Simulation summary

We ran r²SCAN+rVV10 on a single Pt adatom on Mo(110) under 3% of biaxial compression (remark: not checked against measurements) and found that its hopping barrier along the easiest diffusion direction is 0.600 eV.
We ran HSE06//r²SCAN+rVV10 on one indium atom adsorbed on a 1T-phase SnS₂ monolayer (remark: the same calculation in r2SCAN+rVV10 missed its lab check on barriers; the program warned about an electronic state; may depend on the cell and k-mesh) and found that its hopping barrier along the easiest diffusion direction is 0.105 eV.
When a single Bi adatom on θ-TaN(0001) where NH fills every position of the next N is calculated with r²SCAN+rVV10 (remark: this method missed its lab check on barriers; it may desorb before it hops; it has partly or wholly broken a bond of the surface; the program warned about an electronic state; the slab's magnetism may be an artefact; an idealized termination), the hopping barrier along the easiest diffusion direction is 1.317 eV.
We ran RPBE on one adsorbed Au atom on a (110)-oriented W substrate compressed by 1.5% along both in-plane directions (remark: not checked against measurements) and found that its hopping barrier along the easiest diffusion direction is 0.188 eV.
We ran rev-vdW-DF2 on a lone Bi adatom on W-terminated WC(0001) with nothing else adsorbed (remark: the same calculation in r2SCAN+rVV10 missed its lab check on barriers) and found that its hopping barrier along the easiest diffusion direction is 0.417 eV.
When a single W adatom on two layers of pseudomorphic Ru on Rh(111) is calculated with GGA-PBEsol (remark: not checked against measurements; the added element's arrangement is assumed), the hopping barrier along the easiest diffusion direction is 0.645 eV.
We ran r²SCAN+rVV10 on a single Na adatom on graphene (remark: this method missed its lab check on barriers) and found that its hopping barrier along the easiest diffusion direction is 0.109 eV.
We ran GGA-PBEsol on an isolated Zr adatom on Pt(100) (remark: the same calculation in r2SCAN+rVV10 missed its lab check on barriers) and found that its hopping barrier along the easiest diffusion direction is 1.423 eV and its surface exchange barrier is 0.697 eV.
We ran r²SCAN+rVV10 on a Si monomer on bare NiAl(110) (remark: this method missed its lab check on barriers) and found that its hopping barrier along the easiest diffusion direction is 0.549 eV and its adatom migration barrier for hopping in the second most favourable direction is 0.678 eV.
When an isolated Si adatom on Ir(110) is calculated with r²SCAN+rVV10 (remark: this method missed its lab check on barriers; the program warned about an electronic state; the slab's magnetism may be an artefact), the hopping barrier along the easiest diffusion direction is 0.313 eV, the adatom migration barrier for hopping in the second most favourable direction is 1.117 eV and the surface exchange barrier is 1.064 eV.
When one W adatom on pseudomorphic 2 ML W/Ta(110) is calculated with r²SCAN+rVV10 (remark: not checked against measurements; the added element's arrangement is assumed), the hopping barrier along the easiest diffusion direction is 1.026 eV.
We ran GGA-PBEsol on a single Zn adatom on bare α-Al2O3(0001) (remark: the same calculation in r2SCAN+rVV10 missed its lab check on barriers) and found that its hopping barrier along the easiest diffusion direction is 0.182 eV.
When an isolated C adatom on Nb(110) is calculated with RPBE (remark: the same calculation in r2SCAN+rVV10 missed its lab check on barriers; the adatom is metastable, as it's lower once it enters or rearranges the surface; it may sink or react before it hops), the hopping barrier along the easiest diffusion direction is 1.634 eV.
We ran GGA-PBEsol on a single W adatom on Zr-substituted Cu(111) (Zr in 1/4 of the top layer) (remark: not checked against measurements; the adatom is metastable, as it's lower once it enters or rearranges the surface; the added element's arrangement is assumed) and found that its hopping barrier along the easiest diffusion direction is 0.028 eV.
When a single Ag adatom on Au(111) under 1.5% of biaxial compression is calculated with GGA-PBEsol (remark: not checked against measurements), the hopping barrier along the easiest diffusion direction is 0.085 eV.
When a single Nb adatom on bare MgO(100) is calculated with GGA-PBEsol (remark: the same calculation in r2SCAN+rVV10 missed its lab check on barriers), the hopping barrier along the easiest diffusion direction is 0.618 eV.
When one zinc atom adsorbed on the bare (0001) face of β-phase Si₃N₄ is calculated with HSE06//r²SCAN+rVV10 (remark: the same calculation in r2SCAN+rVV10 missed its lab check on barriers; the adatom is metastable, as it's lower once it enters or rearranges the surface; it may sink or react before it hops; it lies within the top layers, so is no ordinary adatom; assumes that the spin changes freely along the path; the surface is metastable, as it has a lower form), the hopping barrier along the easiest diffusion direction is 1.545 eV.
We ran RPBE on a V adatom on Pd(100) (remark: the same calculation in r2SCAN+rVV10 missed its lab check on barriers; the adatom is metastable, as it's lower once it enters or rearranges the surface; the program warned about an electronic state; the slab's magnetism may be an artefact) and found that its hopping barrier along the easiest diffusion direction is 1.359 eV and its surface exchange barrier is 0.036 eV.
When one adsorbed Co atom on a (111)-oriented Ag substrate compressed by 3% along both in-plane directions is calculated with RPBE (remark: not checked against measurements), the hopping barrier along the easiest diffusion direction is 0.034 eV.
When a single Al adatom on Al(111) with Zr in a quarter of its top layer is calculated with GGA-PBEsol (remark: not checked against measurements; the added element's arrangement is assumed), the hopping barrier along the easiest diffusion direction is 0.148 eV.
When one boron atom adsorbed on a 1T-phase HfS₂ monolayer is calculated with r²SCAN+rVV10 (remark: this method missed its lab check on barriers; may depend on the cell and k-mesh), the hopping barrier along the easiest diffusion direction is 0.433 eV.
We ran HSE06//r²SCAN+rVV10 on one tin atom adsorbed on a 1T-phase ZrS₂ monolayer (remark: the same calculation in r2SCAN+rVV10 missed its lab check on barriers; the program warned about an electronic state; may depend on the cell and k-mesh) and found that its hopping barrier along the easiest diffusion direction is 0.458 eV.
When a single Cu adatom on monolayer h-BN under 1.5% of biaxial tension is calculated with r²SCAN+rVV10 (remark: this method missed its lab check on barriers), the hopping barrier along the easiest diffusion direction is 0.149 eV.
We ran r²SCAN+rVV10 on a single Zn adatom on TiN(111), with a full layer of F in the places of the next N (remark: this method missed its lab check on barriers; a barrier under about 0.01 eV isn't resolved; an idealized termination) and found that its hopping barrier along the easiest diffusion direction is 0.002 eV.
We ran r²SCAN+rVV10 on an isolated W atom adsorbed on Ru(0001) covered by two pseudomorphic Ag overlayers (remark: not checked against measurements; the adatom is metastable, as it's lower once it enters or rearranges the surface; it may sink or react before it hops; a lower route may have been missed; the adatom is partly embedded, or the surface buckles under it; the added element's arrangement is assumed) and found that its hopping barrier along the easiest diffusion direction is 0.201 eV.
We ran r²SCAN+rVV10 on one rhodium atom adsorbed on the bare (001) face of β-phase Mo₂N (remark: this method missed its lab check on barriers; the slab's magnetism may be an artefact) and found that its hopping barrier along the easiest diffusion direction is 0.996 eV and its adatom migration barrier for hopping in the second most favourable direction is 1.036 eV.
We ran r²SCAN+rVV10 on an isolated Ge adatom on Mg(0001) (remark: this method missed its lab check on barriers) and found that its hopping barrier along the easiest diffusion direction is 0.085 eV and its surface exchange barrier is 0.430 eV.
When a Cl monomer on bare GaAs(110) is calculated with r²SCAN+rVV10 (remark: this method missed its lab check on barriers), the hopping barrier along the easiest diffusion direction is 0.635 eV and the adatom migration barrier for hopping in the second most favourable direction is 1.185 eV.
We ran GGA-PBEsol on one platinum atom adsorbed on a 1T-phase PtSe₂ monolayer (remark: the same calculation in r2SCAN+rVV10 missed its lab check on barriers) and found that its hopping barrier along the easiest diffusion direction is 0.159 eV.
When an isolated Sb adatom on Cl-covered Si(111) (Cl bound 1:1 to the top-layer Si atoms) is calculated with r²SCAN+rVV10 (remark: this method missed its lab check on barriers; a barrier under about 0.01 eV isn't resolved; the adatom is metastable, as it's lower once it enters or rearranges the surface), the hopping barrier along the easiest diffusion direction is 0.007 eV.
When a lone germanium adatom on monolayer WSe₂ is calculated with rev-vdW-DF2 (remark: the same calculation in r2SCAN+rVV10 missed its lab check on barriers), the hopping barrier along the easiest diffusion direction is 0.290 eV.